First-principles data

monoclinic Ta₂VO₆ (C2/m); r2SCAN+U; formation enthalpy: -2.94 eV/atom
rhombohedral Sc₄RhCu₂Zn (R3̄m); r2SCAN; partial DOS of Sc 3d states at EF per eV and Sc atom: 0.73; partial DOS of Rh 4d states at EF per eV and Rh atom: 0.22; partial DOS of Cu 3d states at EF per eV and Cu atom: 0.13; partial DOS of Zn 3d states at EF per eV and Zn atom: 0.015
Mo3Se2S4 (P-6m2); r2SCAN+rVV10; number of electrons in occupied 4d states per Mo atom: 5.2; occupied Mo 4d band centre relative to the VBM: -3.38 eV; number of electrons in occupied 4p states per Se atom: 4.2; occupied Se 4p band centre relative to the VBM: -3.29 eV; number of electrons in occupied 3p states per S atom: 4.3; occupied S 3p band centre relative to the VBM: -3.93 eV
orthorhombic RaTa₆O₁₆ (Amm2); r2SCAN; nearest-neighbour bond length d(Ta–O): 1.88 Å; nearest-neighbour bond length d(Ra–O): 2.74 Å
La2Cu3Sn (Fmmm); r2SCAN; DOS at the Fermi level (SOC included): 0.68 per eV per atom
tetragonal ThAu₂Si₂ (I4/mmm); r2SCAN; calculated electronic band gap Eg with SOC included: 0.00 eV
hexagonal YSeF (P6̄m2); r2SCAN; electron mass m* in the basal (ab) plane: 0.34 m₀; electron effective mass along [001]: 0.36 m₀
Ra3TiO5 (I4/mcm); r2SCAN; electron band mass: 1.20 m₀
monoclinic La₄Co₄Ga (C2/m); r2SCAN; mean Bader charge on lanthanum atoms: 1.06 e; mean Bader charge on cobalt atoms: -0.90 e; mean Bader charge on gallium atoms: -0.64 e
tetragonal NiPtAg₂ (P4mm); r2SCAN; electric field gradient (EFG) Vzz at nickel nuclei: 2.80 ×10²¹ V/m²; EFG asymmetry parameter η at the Ni site: 0.00; magnitude of the Ni quadrupole coupling constant: 11.0 MHz; highest-frequency Ni NQR line: 5.48 MHz
rhombohedral BaAgAuZn (R3m); r2SCAN; electric field gradient (EFG) Vzz at zinc nuclei: 7.40 ×10²¹ V/m²; EFG asymmetry parameter η at the Zn site: 0.00; magnitude of the Zn quadrupole coupling constant: 21.8 MHz; highest-frequency Zn NQR line: 6.55 MHz
monoclinic Al₃AsTe₃ (Cm); r2SCAN+rVV10; calculated band-gap energy: 0.85 eV
rhombohedral Rb₄SrBr₆ (R3̄c); r2SCAN+rVV10; magnitude of the Br quadrupole coupling constant: 17.5 MHz; highest-frequency Br NQR line: 10.1 MHz
trigonal Cs₃Na₂AgF₉ (P3̄m1); HSE06; calculated smallest direct gap: 0.37 eV
tetragonal Ti₂FePdPt₂Al₂ (P4̄m2); r2SCAN; nearest-neighbour bond length d(Ti–Fe): 2.63 Å; nearest-neighbour bond length d(Ti–Pt): 2.63 Å; nearest-neighbour bond length d(Fe–Al): 2.65 Å; nearest-neighbour bond length d(Pt–Al): 2.65 Å; nearest-neighbour bond length d(Pd–Al): 2.67 Å
orthorhombic CuSe; r2SCAN+rVV10; λ at the reflectance dip: 660 nm; R_min at the reflectivity dip: 33 %